Compound & System & Theory & Remark & Mo 3d5/2 binding energy (referenced to the Fermi level, calibrated to one measured line) [eV] & XPS chemical shift of Mo 3d5/2 from the substrate component [eV] \\
\hline
bare Mo(110) & surface Mo atom (bonded to 10 Mo, and to Ni and C of the adsorbate; 0.1 Å above the adsorbate-free surface's top heavy atom) beside reacted NiCp2 (split into C10H9Ni (on Mo) and H (on Mo)), coverage 0.89 per nm² & PBEsol ΔSCF on r2SCAN+rVV10 geometries & its lab check passed, but had no case like this; other products may be lower & 227.84 & -0.06 \\